Calculated properties

TiSnS4 in I-4
functional: r²SCAN
elastic constant C13: 16.33 GPa
elastic constant C33: 36.48 GPa
elastic constant C44: 15.26 GPa

ZrNbCN in P4/mmm
functional: GGA-PBEsol
elastic constant C13: 115.8 GPa
elastic constant C33: 579.4 GPa
elastic constant C44: 148.2 GPa
Poisson's ratio (Hill average): 0.235
longitudinal speed of sound in a polycrystal: 8.398 km/s
transverse speed of sound in a polycrystal: 4.941 km/s

In2Te5 (diindium pentatelluride) in I4/m
functional: DFT-LDA
elastic constant C13: 10.66 GPa
elastic constant C33: 58.58 GPa
elastic constant C44: 13.25 GPa
Poisson's ratio (Hill average): 0.213
longitudinal speed of sound in a polycrystal: 2.681 km/s
transverse speed of sound in a polycrystal: 1.620 km/s

B4Sb2AsP in P-42m
functional: GGA-PBE
elastic constant C13: 62.46 GPa
elastic constant C33: 235.2 GPa
elastic constant C44: 120.3 GPa
Poisson's ratio (Hill average): 0.159
Vickers hardness (empirical estimate): 15.72 GPa
longitudinal speed of sound in a polycrystal: 6.975 km/s

Zn4TeSe2S in P-42m
functional: PW91
elastic constant C13: 41.94 GPa
elastic constant C33: 73.98 GPa
elastic constant C44: 31.25 GPa
Poisson's ratio (Hill average): 0.303
longitudinal speed of sound in a polycrystal: 4.164 km/s
transverse speed of sound in a polycrystal: 2.212 km/s

ScInN2 in R-3m
functional: GGA-PBEsol
elastic constant C13: 102.3 GPa
elastic constant C33: 358.9 GPa
elastic constant C44: 86.00 GPa

TaMoC2 in P4/mmm
functional: r²SCAN
elastic constant C13: 148.3 GPa
elastic constant C33: 681.0 GPa
elastic constant C44: 170.6 GPa
Poisson's ratio (Hill average): 0.248
longitudinal speed of sound in a polycrystal: 7.295 km/s
transverse speed of sound in a polycrystal: 4.224 km/s

Al2PAs in R3m
functional: GGA-PBE
elastic constant C13: 37.28 GPa
elastic constant C33: 149.1 GPa
elastic constant C44: 38.23 GPa
Poisson's ratio (Hill average): 0.257
Vickers hardness (empirical estimate): 6.533 GPa
longitudinal speed of sound in a polycrystal: 6.642 km/s